Calculated properties

* AlIn4GaTe3Se3, 2D sheet, in-plane εxx = εyy = -0.75%: r²SCAN computed band gap 2.08 eV